Computed values

r²SCAN+rVV10 gives calcium-doped tetragonal Hf$_{0.75}$Zr$_{0.25}$O$_2$ (space group P42/nmc) with Ca on 3.12% of its cation sites and compensating vacancies on 1.56% of its O sites (0 GPa, Hf$_{23}$Zr$_8$CaO$_{63}$ quasirandom supercell, single configuration) an average Bader charge per Ca atom of 1.58 e, an average Bader charge per Hf atom of 2.74 e, an average Bader charge per Zr atom of 2.70 e and an average Bader charge per O atom of -1.37 e.
r²SCAN+rVV10 predicts that antipolar orthorhombic Pbca ZrO$_2$ with a calcium cation fraction of 6.25% and a compensating oxygen-vacancy concentration of 3.12% of O sites (Zr$_{30}$Ca$_2$O$_{62}$ SQS supercell, one configuration, matched to the polar phase's (001) plane at 0% biaxial strain, own lowest-energy orientation) has an average Bader charge per Ca atom of 1.59 e, an average Bader charge per Zr atom of 2.68 e and an average Bader charge per O atom of -1.35 e.